rhombohedral BaSrNBr (R3m), O_N, 1-in-7 replacement / PW91 (remark: doubtful: it includes the strain energy of another functional's geometry) / ΔE_sub -2.66 eV
greenockite (CdS), (10-10) surface plane, d_slab = 3.6 Å / SevenNet-l3i5+D3(BJ) (machine-learned potential) / specific surface energy 0.42 J/m2
monoclinic Cu3Se2 (Cm) / DFT-PBEsol / D(E) averaged from about 0.4 eV below to about 0.4 eV above E_F 0.568 states/eV per atom
monoclinic CoPtSi2 (P21), (001) surface plane, d_slab = 14.1 Å / MACE-MPA-0 (machine-learned potential) / specific surface energy 1.23 J/m2